DD-r2SCAN run on HfZrO4 [Pc], Sc on Hf's site next to Sr on Hf's site, an ordered alloy, in its lowest form at each charge (remark: not checked against measurements) finished: relaxation volume (charge -1, Fermi level at the valence band top) = 13.7 Å³, relaxation volume (charge -1, Fermi level at the conduction band bottom) = 11.6 Å³, slope of the formation energy with tensile biaxial strain in the (001) plane (charge -1, Fermi level at the valence band top) = -186 meV/%, slope of the formation energy with tensile strain under uniaxial stress along [100] (charge -1, Fermi level at the valence band top) = -68 meV/%
HSE06 run on Si₂N₂O [#36], silicon–oxygen divacancy (V_Si–V_O), minimum-energy configuration at every charge state (remark: not checked against measurements) finished: relaxation volume (charge -1, Fermi level at the valence band top) = 6.6 Å³, relaxation volume (charge -1, Fermi level at the conduction band bottom) = -2.7 Å³
DD-r2SCAN run on α-Al2O3 [R-3c], Mg on Al's site next to N on O's site, in its lowest form at each charge (remark: not checked against measurements) finished: relaxation volume (charge +1, Fermi level at the valence band top) = 8.3 Å³, relaxation volume (charge +1, Fermi level at the conduction band bottom) = 16.3 Å³
HSE06 run on wurtzite ZnO [#186], vacancy-sulfur pair (V_Zn–S_O), minimum-energy configuration at every charge state (remark: not checked against measurements) finished: relaxation volume (charge 0) = 4.8 Å³, slope of the formation energy with tensile biaxial strain in the (001) plane (charge 0) = -81 meV/%, slope of the formation energy with tensile strain under uniaxial stress along [100] (charge 0, minimum over orientations) = -39 meV/%, slope of the formation energy with tensile strain under uniaxial stress along [100] (charge 0, maximum over orientations) = -15 meV/%
r2SCAN run on wurtzite AlN, carbon-beryllium pair (C_N–Be_Al), minimum-energy configuration at every charge state (remark: not checked against measurements) finished: relaxation volume (charge -1, Fermi level at the valence band top) = 0.5 Å³, relaxation volume (charge -1, Fermi level at the conduction band bottom) = -6.2 Å³, slope of the formation energy with tensile biaxial strain in the (001) plane (charge -1, Fermi level at the valence band top) = -134 meV/%, slope of the formation energy with tensile strain under uniaxial stress along [100] (charge -1, Fermi level at the valence band top) = -48 meV/%
r2SCAN run on alpha-quartz GeO₂ [#152], vacancy-hafnium pair (V_O–Hf_Ge), minimum-energy configuration at every charge state (remark: the pair may not be bound; not checked against measurements) finished: relaxation volume (charge 0) = 5.0 Å³, slope of the formation energy with tensile biaxial strain in the (001) plane (charge 0) = -15 meV/%, slope of the formation energy with tensile strain under uniaxial stress along [100] (charge 0, minimum over orientations) = -29 meV/%, slope of the formation energy with tensile strain under uniaxial stress along [100] (charge 0, maximum over orientations) = 20 meV/%
r2SCAN run on AuAl2 [Fm-3m], Ar migration by the interstitial mechanism, on the way Ar takes a site of Al and pushes that atom out, at the highest saddle for diffusion in three dimensions, Ar next to 2 Au and 4 Al, host Al displaced off the lattice sites (remark: rough, from a coarse k-mesh) finished: relaxation volume = 25.0 Å³
r2SCAN run on 4H-SiC [#186], nitrogen-beryllium pair (N_C–Be_Si), minimum-energy configuration at every charge state (remark: not checked against measurements) finished: relaxation volume (charge 0) = -3.9 Å³, slope of the formation energy with tensile biaxial strain in the (001) plane (charge 0) = 133 meV/%, slope of the formation energy with tensile strain under uniaxial stress along [100] (charge 0, minimum over orientations) = 17 meV/%, slope of the formation energy with tensile strain under uniaxial stress along [100] (charge 0, maximum over orientations) = 72 meV/%
HSE06 run on hexagonal La₂O₃, nitrogen-hafnium pair (N_O–Hf_La), minimum-energy configuration at every charge state (remark: an unsure charge correction; not checked against measurements) finished: relaxation volume (charge +3, Fermi level at the valence band top) = 4.3 Å³, relaxation volume (charge +3, Fermi level at the conduction band bottom) = 6.8 Å³
r2SCAN run on rutile SnO₂, substitutional rhodium on the tin site, minimum-energy configuration at every charge state (remark: not checked against measurements) finished: relaxation volume (charge 0) = -4.5 Å³
PBEsol run on C [Fd-3m], interstitial vanadium (V, which isn't a vacancy), in the lowest form on its migration path (remark: the same calculation in r2SCAN missed its lab check) finished: relaxation volume (charge +1, Fermi level at the valence band top) = 18.1 Å³, relaxation volume (charge +1, Fermi level at the conduction band bottom) = 18.9 Å³
r2SCAN run on Al₃Cu₂ [#164], vacancy-nitrogen pair (V_Al–Nᵢ), vacancy at the 1a Wyckoff position of Al (remark: only metastable, as the same atoms are lower as a pair) finished: relaxation volume (180-site supercell) = 5.8 Å³, distance from the defect atom to the nearest Al atom = 1.81 Å, distance from the N defect atom to the center of the vacant site = 2.44 Å, Bader charge of the N defect atom = -2.29 e
r2SCAN run on zinc blende AlAs [#216], vacancy-beryllium pair (V_As–Be_Al), minimum-energy configuration at every charge state (remark: not checked against measurements) finished: relaxation volume (charge +2, Fermi level at the valence band top) = 6.8 Å³, relaxation volume (charge +2, Fermi level at the conduction band bottom) = 0.5 Å³, slope of the formation energy with tensile biaxial strain in the (001) plane (charge +2, Fermi level at the valence band top) = -34 meV/%, slope of the formation energy with tensile strain under uniaxial stress along [110] (charge +2, Fermi level at the valence band top, minimum over orientations) = -21 meV/%, slope of the formation energy with tensile strain under uniaxial stress along [110] (charge +2, Fermi level at the valence band top, maximum over orientations) = -12 meV/%
DD-r2SCAN run on monoclinic Ga₂O₃, nitrogen-hafnium pair (N_O–Hf_Ga), minimum-energy configuration at every charge state (remark: not checked against measurements) finished: relaxation volume (charge 0) = 10.7 Å³, slope of the formation energy with tensile biaxial strain in the (001) plane (charge 0) = -194 meV/%, slope of the formation energy with tensile strain under uniaxial stress along [100] (charge 0) = -47 meV/%
DD-r2SCAN run on monoclinic HfO₂, copper-yttrium pair (Cuᵢ–Y_Hf), minimum-energy configuration at every charge state (remark: not checked against measurements) finished: relaxation volume (charge +2, Fermi level at the valence band top) = 13.5 Å³, relaxation volume (charge +2, Fermi level at the conduction band bottom) = 16.0 Å³, slope of the formation energy with tensile biaxial strain in the (001) plane (charge +2, Fermi level at the valence band top) = -269 meV/%, slope of the formation energy with tensile strain under uniaxial stress along [100] (charge +2, Fermi level at the valence band top) = -105 meV/%
r2SCAN run on anatase TiO₂ [#141], ruthenium in an interstitial position, in the energetically most favorable arrangement on its migration route (remark: not checked against measurements) finished: relaxation volume (charge +2, Fermi level at the valence band top) = 12.4 Å³, relaxation volume (charge +2, Fermi level at the conduction band bottom) = 11.3 Å³